Compound & Symmetry & Case & Functional & Remark & Result \\
\hline
Si(110), with one H on each top Si atom & - & etch step (*Si)(*SiH)2SiH + HF(g) + NH3(g) → (*Si)(*SiH)2SiF + H2(g) + NH3(g) (HF replacing H, with NH3 as the proton's relay), 1.25 nm² cell & rev-vdW-DF2//r2SCAN+rVV10 & r2SCAN+rVV10 missed its lab check on barriers & intrinsic activation barrier (referenced to the adsorbed reactants) 0.84 eV; relative TS energy (separated reactants = 0) -0.02 eV; backward barrier from the surface-bound products 1.20 eV \\
bare Ir(111) & - & surface Ir atom (bonded to 9 Ir, and to Ti of the adsorbate; level with the adsorbate-free surface's top heavy atom) beside intact adsorbed TiF4, coverage 0.98 per nm² & r2SCAN+rVV10 & - & minimum Ir–Ir bond length 2.67 angstrom; max. Ir-Ir bond distance 2.79 angstrom; surface–adsorbate Ir–Ti bond length 2.48 angstrom \\
single gas-phase pair of neutral O and Re atoms & - & lowest electronic state found, head-on collision, vs. center-of-mass energy & scalar-relativistic Hartree-Fock & not checked against measurements; lacks spin-orbit coupling, which matters here & minimum interatomic separation R_min in a collision at 1 eV 1.457 angstrom; minimum interatomic separation R_min in a collision at 3 eV 1.397 angstrom; minimum interatomic separation R_min in a collision at 10 eV 1.251 angstrom; minimum interatomic separation R_min in a collision at 30 eV 1.083 angstrom; minimum interatomic separation R_min in a collision at 100 eV 0.871 angstrom \\
cobalt disilicide & Fm-3m & isolated 0.75 nm thick (110) slab, 4-atomic-layer slab, ordered H adsorption on the top side at a coverage of 5 × 10¹⁴ atoms/cm², conduction along [001] at 300 K & RPBE on rescaled r2SCAN geometries & not checked against measurements & ballistic electrical conductance per unit transverse length 4.80 G₀/nm; ballistic conductance normalised to cross-sectional area 0.489 ×10¹⁵ S/m²; ratio of ballistic conductance per cross-sectional area to that of the bulk 0.621; relative conductivity σ/σ_bulk (constant-τ approximation, same τ for both) 0.242; G_bal/G_bal,clean along the same crystal direction 0.753 \\
single gas-phase pair of neutral H and Te atoms & - & lowest-energy state found, with respect to the isolated atoms & scalar-relativistic PBE0 & not checked against measurements & interaction energy ΔE_int at 0.25 Å 687.6 eV; interaction energy ΔE_int at 0.3 Å 463.5 eV; interaction energy ΔE_int at 0.35 Å 320.5 eV; interaction energy ΔE_int at 0.4 Å 227.5 eV; interaction energy ΔE_int at 0.45 Å 165.9 eV; interaction energy ΔE_int at 0.5 Å 124.0 eV \\
MFM capacitor at V = 0 (film: Pca21 Hf0.5Zr0.5O2 (001), both electrodes: Nb (110)) & - & 8 cation planes thick, ordered alloy, bcc Nb strained to fit the film, abrupt single-domain model, polarization counted from cubic fluorite, at the interface that the polarization points away from & r2SCAN+rVV10 & not checked against measurements & film–electrode spacing, measured from the outermost cations to the first electrode plane 2.86 angstrom; buckling of the first electrode layer 0.19 angstrom; net Bader charge on the half of the electrode adjacent to the interface 4.71 e/nm²; mean QTAIM charge of the outermost O atoms in the film -1.36 e; height of the film's outermost O atom relative to its last cation plane 1.64 angstrom \\
the reaction SiH3SiH2SiH2* → SiH3SiH2* + SiH2* on Si/Ti-terminated C54-TiSi2(131) (axes a < b < c) & - & - & harmonic transition-state theory on rev-vdW-DF2 & this method missed its lab check on barriers; an adsorbate has partly split; the barrier may be too low, as DFT didn't follow the whole path & log10 of the site-normalized backward rate constant in s⁻¹ at unit coverages, 300 °C -0.6 \\
breaking of the Ge-O bond in a cluster model of GeO2, Ge(OH)2F-OGe(OH)3, on reaction with HF2⁻ in the aqueous phase & - & associative alternative to the lowest reaction path identified, at 1 M etchant with 3 more explicit waters & ωB97M-V/SMD//B3LYP-D4 & this method missed its lab check & Gibbs energy of activation at 25 °C taken as the largest increase from the reactants or any preceding minimum 42.2 kJ mol⁻¹ \\
*CH3C(C)C(C)CH2 → *CH2C(C)C(C)CH2 + *H over Ru(10-15) & - & - & RPBE//rev-vdW-DF2 & not checked against measurements & reaction energy for separately adsorbed reactants and products 0.11 eV \\
splitting of surface-bound SiCl2N(C(CH3)(NCH3))(CH3) into surface-bound SiClN(C(CH3)(NCH3))(CH3) and one Cl adatom on the IrSi(011) slab terminated by silicon (bulk cell edges b < a < c) & - & - & optB88-vdW//rev-vdW-DF2 & the same calculation in rev-vdW-DF2 missed its lab check & activation barrier relative to the adsorbed reactant 0.08 eV \\
amorphous SiO2 with 4.1 OH per 100 Å² of surface & - & reaction O-H* + RuCp2 → O-Ru(C5H5)* + CpH (RuCp2 = bis(cyclopentadienyl)ruthenium), supercell area of 1.45 nm² & optB88-vdW//r2SCAN+rVV10 & not checked against measurements; includes a surface proton's move; one patch of a glass that a learned potential made; the reference surface relaxed to a lower form; the slab has a lower form & reaction energy before product desorption, relative to the separated reactants 0.21 eV; net reaction energy with reactants and products at infinite separation 1.29 eV; reaction energy for desorption of the gaseous product 1.08 eV \\
Si in place of one Ni atom 0.3 Å below the Ni/Si-terminated NiSi(111) surface & - & axes b < a < c & BEEF-vdW on rescaled rev-vdW-DF2 geometries & the same calculation in rev-vdW-DF2 missed its lab check on pure metals & ΔE for host + Si(s) → host with Si replacing one Ni + Ni(s, ferromagnetic) 1.18 eV; segregation energy relative to the equivalent site 4.0 Å below the surface (negative if this site is favored) -1.10 eV \\
the Σ27 (552)[1-10] symmetric tilt grain boundary in bcc Fe & - & - & DFT (r2SCAN) & not checked against measurements; r2SCAN probably overstates its magnetism & W_sep referenced to bulk-cut surfaces after relaxation 3.90 J/m² \\
zirconium(III) nitride & Fm-3m & substitutional W on the Zr site (W_{Zr}), rich limits from the elemental reference phases or the onset of spontaneous vacancy formation, neglecting secondary compound phases & DFT (r2SCAN) & not checked against measurements & E_sol(W), Zr-rich, μ_W = E_bulk(W) 3.66 eV; E_sol(W), N-rich, μ_W = E_bulk(W) 1.45 eV \\
amorphous In-Ga-Zn oxide (In:Ga:Zn = 2:1:3) & - & 12 non-hydroxyl O atoms (those within 4 Å of the defect) at interstitial H (charge +1; as a hydroxyl; nearest metals Zn at 2.5 Å, In at 2.7 Å, In at 2.7 Å, In at 2.7 Å and Zn at 2.9 Å) & DFT (r2SCAN) & not checked against measurements; a learned potential made the glass; includes a lasting rearrangement of the glass; without the cell's charged background, about 0.2 eV higher per unit of positive charge & mean initial-state O 1s core-level shift (CLS) in binding energy vs. the same atoms without the defect 0.03 eV \\
Cu2LaSi2 & I4/mmm & relaxed using the r2SCAN functional & DFT-PBEsol & - & Sharvin conductance per unit area through the (001) plane 0.511 ×10¹⁵ S/m²; Sharvin conductance per unit area through the (100) plane 0.486 ×10¹⁵ S/m²; Sharvin conductance per unit area through the (110) plane 0.460 ×10¹⁵ S/m²; Sharvin conductance per unit area through the (101) plane 0.493 ×10¹⁵ S/m²; Sharvin conductance per unit area through the (111) plane 0.469 ×10¹⁵ S/m² \\